{"compound": "Au2GaZr", "space_group": "#139", "method": "GGA-PBEsol", "ρ × λ (directional average) [10⁻¹⁶ Ω m²]": 12.04, "in-plane ρ0 × λ (⊥ c) [10⁻¹⁶ Ω m²]": 14.01, "ρλ along the c-axis [10⁻¹⁶ Ω m²]": 9.387, "isotropic Poisson ratio (VRH)": 0.416, "vL (polycrystal) [km/s]": 3.689, "vt (polycrystal) [km/s]": 1.396}
{"compound": "RbYS2", "space_group": "R3m", "method": "GGA-PBEsol", "calculated Eg^dir [eV]": 2.922}